Calculated properties

At the PBE0-D3(BJ)/SMD//B3LYP-D4 level, the Si–N bond-breaking reaction between OH⁻ and a cluster mimicking silicon nitride (Si(NH2)F2-NHSiH3) under aqueous conditions (3 further explicit waters, etchant at 1 mol/L, an alternative to the lowest path found, associative path) (remark: this method missed its lab check; ωB97M-V's Si-N barriers are far below those from measured etch rates) shows a largest free energy barrier at 25 °C measured from the reactants or any preceding minimum of 53.0 kJ/mol.
At the PBE0-D3(BJ)/SMD//B3LYP-D4 level, HCl-mediated Si–N bond cleavage in the Si(NH2)2F-NHSiH3 cluster model of SiN_x in water (3 further explicit waters, etchant at 1 mol/L, its parts already together, associative path) (remark: this method missed its lab check; probably overstates the barrier, as another protonated group would leave first; ωB97M-V's Si-N barriers are far below those from measured etch rates) shows an activation free energy at 25 °C (largest rise from the reactants or any earlier minimum, on or off the pathway) of 113.7 kJ/mol and a base-10 logarithm of the per-bond Eyring rate in s⁻¹ at 25 °C and a pre-associated etchant concentration of 1 mol L⁻¹ of -7.1.
At the PBE0-D3(BJ)/SMD//B3LYP-D4 level, the aqueous cleavage of the Si-Si bond of SiH2(OH)-SiF3 (a cluster model of silicon) by OH⁻ (3 further explicit waters, etchant at 1 mol/L, an alternative to the lowest path found, direct path with no adduct) (remark: this method missed its lab check) shows a largest free energy barrier at 25 °C measured from the reactants or any preceding minimum of 52.0 kJ/mol.
At the ωB97M-V/SMD//B3LYP-D4 level, H2F3⁻-induced Si–Si cleavage of SiH(SiH3)2-SiH3 in water (cluster model for Si) (3 further explicit waters, etchant at 1 mol/L, associative path) (remark: this method missed its lab check) shows a largest free energy barrier at 25 °C measured from the reactants or any preceding minimum of 111.2 kJ/mol, a log10 of the Eyring rate constant per bond (s⁻¹) at 25 °C and 1 M etchant of -6.7 and an Eyring log(k2/M⁻¹ s⁻¹) per bond at 25 °C and infinite dilution of -6.7.